Calculated properties

Calculations on N on O's site in InGaZnO4 (space group P2/m) (with its cations ordered, on the O site with 2 Ga + 2 Zn neighbours at a mean 1.99 Å, net spin 1 μB at charge +2 and 2 μB at charge +1, in a metastable form at charge +1) with HSE06 hybrid DFT (remark: one charge is never the lowest (negative U); one charge would lose its carrier to a band) yield a transition level above valence band (+2/+1) of 3.09 eV and a transition level below conduction band (+2/+1) of -0.07 eV.

With r2SCAN meta-GGA, we obtain for O trapped at a vacancy of Ni in nickel silicide Ni₂Si (space group Pnma, No. 62) (lowest-energy Ni site, O coordinated by 2 Si and 2 Ni) (remark: not checked against measurements; includes the vacancy's move to another kind of site) a binding energy of interstitial O to the vacancy (positive if they attract, without zero-point energy) of 1.12 eV and a binding energy of interstitial O to the vacancy (positive if they attract, with zero-point energy) of 1.12 eV.

Calculations on bis(diethylamino)silane adsorbed on a full inhibitor layer of (dimethylamino)trimethylsilane (bound by SiMe3(NMe2) → SiC5H14N* + ½ H2; 2.0 per nm²), less one molecule per cell, on bare Mo(110) (1.54 nm² cell) with transition-state theory on r2SCAN+rVV10 (remark: not checked against measurements; with estimated vibrations) yield a Arrhenius activation energy of molecular desorption (250 °C) of 3.46 eV, a log10 of the prefactor of molecular desorption in s⁻¹ (250 °C) of 20.3, a log10 of the rate constant of molecular desorption in s⁻¹ (150 °C) of -21.0, a log10 of the rate constant of molecular desorption in s⁻¹ (250 °C) of -13.1 and a log10 of the rate constant of molecular desorption in s⁻¹ (350 °C) of -7.8.

Calculations on monoclinic (P21/c) ZrO2 with Sr on 3.12% of the cation sites and Mo on 3.12% of the cation sites (stress-free, one quasi-random Zr30SrMoO64 cell) with DFT (PBEsol) (remark: not checked against measurements) yield a shortest edge of the pseudocubic cell of 5.138 Å, a middle edge of the pseudocubic cell of 5.224 Å and a longest edge of the pseudocubic cell of 5.291 Å.

Calculations on gaseous AsFBr (name: bromofluoroarsenic) with PBE0-D3(BJ)//ωB97X-D3(BJ) (remark: not checked against measurements) yield a vertical ionization energy of 8.84 eV, an adiabatic ionization energy of 8.72 eV and a vertical electron affinity of 1.26 eV.

Calculations on polar orthorhombic (Pca21) ZrO2 with Y on 6.25% of the cation sites and Ta on 6.25% of the cation sites (stress-free, one quasi-random Zr28Y2Ta2O64 cell) with r2SCAN meta-GGA (remark: not checked against measurements) yield a lattice constant a of 5.290 Å, a lattice constant b of 5.080 Å and a lattice constant c of 5.105 Å.

Calculations on the gas-phase reaction Os(PF3)4 → Os(PF3)3 + PF3 with a collision-limit estimate on r2SCAN-D4//PBE0-D3(BJ) (remark: not checked against measurements; a ground state's spin is unsure) yield a log10 of an upper bound on the high-pressure rate constant in s⁻¹ (200 °C) of -5.6, a log10 of an upper bound on the high-pressure rate constant in s⁻¹ (300 °C) of -1.2 and a log10 of an upper bound on the high-pressure rate constant in s⁻¹ (400 °C) of 1.9.

Calculations on a surface W atom (bonded to 10 W, and to Cl of the adsorbate; level with the adsorbate-free surface's top heavy atom; one of 2 alike) beside reacted AlMe2Cl (split into C2H6Al (on W) and Cl (on W)) on adsorbate-free W (110) facet (areal coverage of 0.88 per square nanometer) with r2SCAN+rVV10 (remark: other products may be lower) yield a shortest bond length W-W of 2.68 Å, a longest bond length W-W of 3.19 Å and a bond length W-Cl (to the adsorbate) of 2.56 Å.

Calculations on the gas-phase reaction InMe3(NHMe2) → InMe3 + HNMe2 with a collision-limit estimate on CCSD(T)//PBE0-D3(BJ) (remark: not checked against measurements) yield a log10 of an upper bound on the high-pressure rate constant in s⁻¹ (200 °C) of 9.3, a log10 of an upper bound on the high-pressure rate constant in s⁻¹ (300 °C) of 10.8 and a log10 of an upper bound on the high-pressure rate constant in s⁻¹ (400 °C) of 11.9.

With optB88-vdW//r2SCAN+rVV10, we obtain for the reaction C2H3O2* → C2H3O* + O* at a full inhibitor layer of acetic acid (bound by AcOH → C2H3O2* + ½ H2; 6.7 per nm²) on bare (111) face of copper (in-plane cell area 1.48 nm²) (remark: r2SCAN+rVV10 missed its lab check on layers' densities and losses; the products may lie far above their lowest places) a reaction energy (to the adsorbed products) of 2.32 eV.

With PBE0-D3(BJ)/SMD//B3LYP-D4, we obtain for the aqueous cleavage of the Si-N bond of Si(CH3)(NH2)2-NHSiH3 (a cluster model of SiCN) by acid hydrolysis with H3O⁺ (3 further explicit waters, etchant at 1 mol/L, associative path) (remark: this method missed its lab check) a Gibbs energy of the fourth transition state relative to the separated reactants (Si-N breaks, 25 °C) of -35.9 kJ/mol and a Gibbs energy of the product complex relative to the separated reactants (25 °C) of -101.1 kJ/mol.

Calculations on CH₂C(CH)N on the Si-terminated (10-12) surface of TaSi₂ with rev-vdW-DF2 yield a C-N bond length within the adsorbate of 1.41 Å.

Calculations on the gas-phase dissociation CuF(OH)⁻ → CuF + OH⁻ with ωB97M-V//ωB97X-D3(BJ) (remark: not checked against measurements; the double hybrid and the other functionals disagree) yield a dissociation energy at 0 K of 4.05 eV.

Calculations on Ce-doped polar orthorhombic ZrO₂ (Pca2₁) with Ce on 12.5% of cation sites ((001) film, in-plane biaxial strain +2%, a single quasi-random Zr₂₈Ce₄O₆₄ configuration) with r2SCAN+rVV10 (remark: not checked against measurements) yield a lattice constant a of 5.413 Å, a lattice constant b of 5.215 Å and a lattice constant c of 5.078 Å.

Calculations on gaseous Ir(CO)3 (name: tricarbonyliridium) with ωB97M-V without VV10//ωB97X-D3(BJ) (remark: not checked against measurements) yield a mean static electronic polarizability of 13.1 Å³.

With r2SCAN-D4//ωB97X-D3(BJ), we obtain for gaseous Mo(N(CH3)2)3(OSiH3) an energy of the triplet relative to the singlet of 10.9 kJ/mol.